BaNi2Ga2 (#12); optB86b-vdW; formation energy -0.4 eV per atom
GeSi5 (P3m1), at 0.5 GPa; PET-MAD-S 1.6 (machine-learned potential); volume 20 Å³ per atom